First-principles data

Task: estimate the GGA-PBEsol result for P42/nmc tetragonal ZrO₂ containing 3.12% calcium and 3.12% tungsten on the metal sites (unstressed, disorder represented by a single Zr₃₀CaWO₆₄ quasirandom cell) (remark: the same calculation in r2SCAN+rVV10 missed its lab check).
Answer: mean static permittivity (at fixed strain) 47.4, lowest principal static permittivity (at fixed strain) 22.9, middle principal static permittivity (at fixed strain) 55.2 and highest principal static permittivity (at fixed strain) 64.2

Task: estimate the r2SCAN+rVV10 result for (Si, Ti) co-doped monoclinic HfO₂ (P21/c) with 6.25% Si and 6.25% Ti on the cation sites (unstressed, disorder represented by a single Hf₂₈Si₂Ti₂O₆₄ quasirandom cell) (remark: a more distorted form of the stress-free monoclinic phase is lower).
Answer: mean static permittivity (at fixed strain) 19.2, lowest principal static permittivity (at fixed strain) 15.5, middle principal static permittivity (at fixed strain) 19.7 and highest principal static permittivity (at fixed strain) 22.5

Task: estimate the r²SCAN result for Hf₀.₇₅Zr₀.₂₅O₂ in the tetragonal P42/nmc structure with Al replacing 6.25% of the cations, charge-balanced by vacancies on 1.56% of the O sites (unstressed, disorder represented by a single Hf₂₃Zr₇Al₂O₆₃ quasirandom cell) (remark: the same calculation in r2SCAN+rVV10 missed its lab check; the tetragonal cell is distorted, and is tetragonal only on average; the cell is held, and may deform if free).
Answer: mean static permittivity (at fixed strain) 48.7, lowest principal static permittivity (at fixed strain) 21.0, middle principal static permittivity (at fixed strain) 47.5 and highest principal static permittivity (at fixed strain) 77.5

Q: What does LDA give for Pca2₁ ZrO₂ with Ba on 6.25% and Nb on 12.5% of the cation sites (unstressed, disorder represented by a single Zr₂₆Nb₄Ba₂O₆₄ quasirandom cell)?
A: The mean static permittivity (at fixed strain) is 27.5, the static permittivity along the long axis a (at fixed strain) is 24.4, the static permittivity along b (at fixed strain) is 30.2 and the static permittivity along the polar axis c (at fixed strain) is 27.8.

Q: What does HSE06 give for Hf₀.₇₅Zr₀.₂₅O₂ in the tetragonal P42/nmc structure with Y replacing 12.5% of the cations, charge-balanced by vacancies on 3.12% of the O sites (unstressed, disorder represented by a single Hf₂₁Zr₇Y₄O₆₂ quasirandom cell) (remark: the same calculation in r2SCAN+rVV10 missed its lab check)?
A: The mean static permittivity (at fixed strain) is 36.5, the lowest principal static permittivity (at fixed strain) is 24.9, the middle principal static permittivity (at fixed strain) is 36.0 and the highest principal static permittivity (at fixed strain) is 48.6.

Q: What does r²SCAN give for gadolinium and titanium co-doped monoclinic Hf₀.₅Zr₀.₅O₂ (P21/c) on 6.25% and 3.12% of cation sites respectively, with 1.56% of O sites vacant for charge compensation (unstressed, disorder represented by a single Zr₁₅Hf₁₄Gd₂TiO₆₃ quasirandom cell)?
A: The mean static permittivity (at fixed strain) is 19.2, the lowest principal static permittivity (at fixed strain) is 16.4, the middle principal static permittivity (at fixed strain) is 19.8 and the highest principal static permittivity (at fixed strain) is 21.4.

Task: estimate the LDA result for perovskite CaTiO3 with 1 Pb for Ca in 8 formula units (stress-free, space group Pm, pseudocubic axes a ≤ b ≤ c, single domain at 0 K and fixed strain) (remark: the same calculation in r2SCAN+rVV10 missed its lab check; the perovskite cell's tilts and polarity may come from its cation order; the cell is polar, so this may be a frozen ferroelectric's response; r2SCAN+rVV10 overestimates undoped CaTiO3's permittivity).
Answer: mean static permittivity 225, static permittivity along a 213, static permittivity along b 302 and static permittivity along c 159

Q: What does HSE06 give for polar orthorhombic (Pca21) HfO2 with Ca on 3.12% of the cation sites, compensating vacancies on 1.56% of the O sites and uncompensated vacancies on 3.12% of the O sites (stress-free, one quasi-random Hf31CaO61 cell) (remark: not checked against measurements)?
A: The mean static permittivity (at fixed strain) is 21.0, the mean optical permittivity is 4.65, the static permittivity along the long axis a (at fixed strain) is 18.6, the static permittivity along b (at fixed strain) is 22.1 and the static permittivity along the polar axis c (at fixed strain) is 22.3.

Task: estimate the r²SCAN result for (Si, Sn) co-doped monoclinic HfO₂ (P21/c) with 6.25% Si and 6.25% Sn on the cation sites (unstressed, disorder represented by a single Hf₂₈Si₂Sn₂O₆₄ quasirandom cell).
Answer: mean static permittivity (at fixed strain) 17.6, lowest principal static permittivity (at fixed strain) 14.6, middle principal static permittivity (at fixed strain) 17.7 and highest principal static permittivity (at fixed strain) 20.6

Q: What does GGA-PBEsol give for perovskite CaTiO₃ with 1 substitutional Sc_Ti and 1 interstitial H in 8 formula units (most favorable arrangement found, cell and ions relaxed, space group P1, pseudo-cubic axes with a ≤ b ≤ c, monodomain fixed-strain response at 0 K) (remark: the same calculation in r2SCAN+rVV10 missed its lab check; the cell is polar, so this may be a frozen ferroelectric's response; r2SCAN+rVV10 overestimates undoped CaTiO3's permittivity)?
A: The mean static permittivity is 116, the static permittivity along a is 95.9, the static permittivity along b is 200 and the static permittivity along c is 50.8.

Q: What does HSE06 give for the polar Pca2₁ phase of Hf₀.₅Zr₀.₅O₂ with 6.25 cat.% La and H on 3.12% of anion sites (unstressed, disorder represented by a single Hf₁₅Zr₁₅La₂O₆₂H₂ quasirandom cell)?
A: The mean static permittivity (at fixed strain) is 23.0, the static permittivity along the long axis a (at fixed strain) is 20.0, the static permittivity along b (at fixed strain) is 24.4 and the static permittivity along the polar axis c (at fixed strain) is 24.7.

Task: estimate the r²SCAN result for monoclinic (P21/c) Hf0.5Zr0.5O2 with Al on 12.5% of the cation sites and Mo on 6.25% of the cation sites (stress-free, one quasi-random Hf13Zr13Al4Mo2O64 cell).
Answer: mean static permittivity (at fixed strain) 22.3, lowest principal static permittivity (at fixed strain) 15.8, middle principal static permittivity (at fixed strain) 21.5 and highest principal static permittivity (at fixed strain) 29.7